BeCdSSe in Pmn2<sub>1</sub>, +2.4% biaxial strain in the (001) plane / DFT-r2SCAN / first-shell Be bond distance (max.): 2.355 angstrom / out-of-plane strain normal to (001): -1.654 %
Hg<sub>3</sub>BeS<sub>2</sub>Se<sub>2</sub> in Fmm2 / DFT-HSE06 / first-shell Be bond distance (max.): 2.274 angstrom
Be4Si3CN8 in C2, -2.4% uniaxial strain along [001] / DFT-r2SCAN / first-shell Be bond distance (max.): 1.891 angstrom / mean transverse normal strain: 0.492 %
ZnBeTe<sub>2</sub> in Pmn2<sub>1</sub>, -2.4% uniaxial strain along [001] / DFT-r2SCAN / first-shell Be bond distance (max.): 2.489 angstrom / mean transverse normal strain: 0.793 %